DFT results

FeMn2Ti3 [No. 123], (001) plane strained biaxially by -3% / PBEsol+SOC / net magnetic moment 0.01 μB/atom
InScY2N4 [No. 65], (001) plane strained biaxially by +1.2% / r²SCAN (remark: doubtful) / static dielectric constant 158.6
Zn5STe4 [No. 44] / LDA / volume 25.2 Å³/atom
In2Zr3Si [No. 123], lattice parameters set to Zr3In2Al values / LDA+SOC / density of states within about 0.2 eV of the Fermi level 0.633 states/eV per atom
Al4InCuO8 [No. 216] / r2SCANh / calculated band gap 1.24 eV
AgNb2Ta3 [No. 123] / GGA-PBEsol / resistivity times mean free path, ρλ (in the basal plane) 7.151 10⁻¹⁶ Ω m² / resistivity times mean free path, ρλ (along c) 15.45 10⁻¹⁶ Ω m² / Poisson's ratio (Hill average) 0.364 / longitudinal speed of sound in a polycrystal 4.422 km/s / transverse speed of sound in a polycrystal 2.046 km/s / elastic Debye temperature 264.2 K
RhIrLa2 [No. 225] / r²SCAN / density 10.36 g/cm³ / mean distance to the nearest neighbour 3.101 Å / lattice constant a 7.163 Å / mean distance from the La site to its 8 nearest neighbours 3.101 Å
Ga7N3As4 [No. 146] / GGA-PBEsol / formation energy -0.25 eV/atom